crystal  space group  system  method  result
lead tin sulfide (PbSn$_4$S$_5$)  I4/mmm  ε_[110] = -2%, uniaxial  MACE-MPA-0 (machine-learned potential)  energy relative to the unstrained cell 3.685 meV/atom; uniaxial stress, positive in tension -2.371 GPa
ordered Sn$_{0.125}$Si$_{0.875}$  Amm2  (001) plane strained biaxially by +2%  LDA  energy relative to the unstrained cell 7.829 meV/atom; mean in-plane stress, positive in tension 2.937 GPa
GaPO4  I-4  +3.6% uniaxial strain along [110]  LDA  energy relative to the unstrained cell 1.486 meV/atom; uniaxial stress, positive in tension 0.998 GPa
thortveitite-type magnesium pyroarsenate  -  ε_[100] = +1%, uniaxial  PET-OMat-S (machine-learned potential)  energy relative to the unstrained cell 0.368 meV/atom; uniaxial stress, positive in tension 0.967 GPa